Computed values

SevenNet-0 (machine-learned potential) run on GeMg3O4 (space group R-3m, #166) finished: minimum optical phonon frequency ω_min at the Γ point (imaginary modes negative) = -140.5 cm⁻¹
SOGGA run on AgNaKRbF6 (space group F-43m, #216), on the lattice of RbKNaCuF6 finished: near-Fermi-level density of states (DOS, window half-width ≈ 0.2 eV) = 0.872 states/eV per atom
GGA-PBEsol run on Sr6IrO (space group P-31m) finished: minimum optical phonon frequency ω_min at the Γ point (imaginary modes negative) = 42.12 cm⁻¹
r²SCAN run on PtIr3Nb4 (space group P2/m, #10), at 2.5 GPa finished: maximum first-shell Pt–neighbour separation r_max = 2.844 Å, volume change = -0.913 %
SCAN run on 3R-tantalum disulphide finished: near-Fermi-level density of states (DOS, window half-width ≈ 0.2 eV) = 0.751 states/eV per atom, mean magnitude of the group velocity on the Fermi surface = 2.686 10⁵ m/s
HSE run on Bi2Ba2O7 (space group C2/m, #12) finished: atomic volume = 21.6 Å³/atom
PBEsol+DMFT run on KMn2S2 (space group I4/mmm) finished: largest persistent d-electron local moment in the paramagnet = 3.320 μ_B, largest equal-time local magnetic moment of any d shell = 3.525 μ_B
MS-PBEl run on Al2MgSe4 (space group Aem2, #39) (remark: doubtful: it includes the strain energy of another functional's geometry) finished: relative energy vs. I-4 ordering = 20.83 meV per atom
PET-OMat-S (machine-learned potential) run on Mo3InC2 (space group P63/mmc) finished: elastic constant C44 = 80.92 GPa, Poisson's ratio (Hill) = 0.294, polycrystalline longitudinal elastic wave velocity vl = 5.688 km/s, S-wave velocity of the polycrystalline material = 3.070 km/s, Debye characteristic temperature from elastic data = 430.1 K
GGA-PBEsol run on Ni3PtFe2 (space group P4/mmm, #123), -0.8% biaxial strain in the (001) plane finished: lattice constant a = 2.544 Å, c-axis length = 10.68 Å, ρ_calc = 11.61 g/cm3, nearest-neighbor distance averaged over all atoms = 2.490 Å, smallest first-neighbour distance of platinum = 2.544 Å, maximum first-shell Pt–neighbour separation r_max = 2.634 Å
HSE run on Cd3GeS3Te (space group Amm2, #38), -4.5% biaxial strain in the (001) plane, other dimensions held finished: theoretical minimum direct band gap = 2.194 eV, directionally averaged hole effective mass (harmonic mean) = 0.489 mₑ, average in-plane stress (tensile positive) = -5.551 GPa
MS2 run on AgLiSc2Te4 (space group Ima2, #46) finished: directionally averaged hole effective mass (harmonic mean) = 0.427 mₑ
v2-sregTM run on PtTi3S4Te4 (space group P2/m, #10), on the lattice of Hf3PtS4Te4 finished: theoretical E_gap = 0.00 eV
mTASK run on 1T-niobium(IV) sulfide (space group P-3m1, #164) finished: near-Fermi-level density of states (DOS, window half-width ≈ 0.2 eV) = 0.523 states/eV per atom, mean magnitude of the group velocity on the Fermi surface = 5.060 10⁵ m/s
HSE run on Hf2Nb2WC5 (space group R3m), +1.6% biaxial strain in the (0001) plane finished: theoretical E_gap = 0.00 eV
HSE run on 4H-ZnS (space group P63mc), -1% uniaxial strain along [1-100] finished: theoretical E_gap = 3.28 eV [measured: unstrained ZnS (4H, P63mc): band gap 3.85 eV]
HSE run on ScNa3Cl6 (space group R3, #146) finished: formation energy per atom = -2.11 eV/atom
r²SCAN run on Ga2Ta3Zr (space group Fmm2, #42) finished: atomic volume = 17.5 Å³/atom
r²SCAN run on SnAlBa2P (space group P21/m, #11) finished: lattice constant a = 7.974 Å, length of lattice vector b = 4.613 Å, c-axis length = 10.10 Å, ρ_calc = 4.234 g/cm3, nearest-neighbor distance averaged over all atoms = 2.721 Å, angle between the a and c axes of the conventional cell = 107.6 °
PET-OMat-S+D3(BJ) (machine-learned potential) run on strontium diiodide (space group R-3m, #166) finished: B0 = 12 GPa
HSE run on InTiCl6 (space group R-3, #148) finished: atomic volume = 24.5 Å³/atom
r²SCAN run on Ga3Ni4Mg (space group R-3m, #166), at 4 GPa finished: lattice constant a = 4.074 Å, c-axis length = 19.94 Å, ρ_calc = 8.142 g/cm3, nearest-neighbor distance averaged over all atoms = 2.435 Å, smallest first-neighbour distance of gallium = 2.378 Å, maximum first-shell Ga–neighbour separation r_max = 2.925 Å
DFT-LDA run on cubic ScPb2TaO6 (space group Fm-3m) (remark: doubtful: it includes the strain energy of another functional's geometry) finished: formation energy per atom = -2.72 eV/atom
GGA-PBEsol run on PbBa4O5 (space group I4, #79) (remark: doubtful) finished: directionally averaged hole effective mass (harmonic mean) = 1.524 mₑ